Calculated properties

[r²SCAN+rVV10 with HSE06 band edges] zinc-blende cadmium(II) telluride, Er on the Cd site (Er(Cd)), μ_Er = 0 eV and μ_Cd = 0 eV, referenced to the elements (remark: the guest's 4f shell is frozen; not checked against measurements): E_f(q = +1, E_F = E_VBM) = -2.55 eV, energy of defect formation with the Fermi level at the gap centre = -1.76 eV
[r²SCAN with HSE06 band edges] rhombohedral LaAlO3 [R-3c], interstitial Mo, in the growth that favours it most, with chemical potentials relative to the elements of 0 eV for Mo (remark: a lower state may be missing; not checked against measurements): E_f(q = +3, E_F = E_VBM) = 0.68 eV, E_f(q = +2, E_F = E_VBM) = 3.16 eV, E_f(q = +1, E_F = E_VBM) = 6.20 eV, E_f(q = 0, E_F = E_VBM) = 9.86 eV, E_f(q = -1, E_F = E_VBM) = 14.44 eV, E_f(q = -2, E_F = E_VBM) = 19.71 eV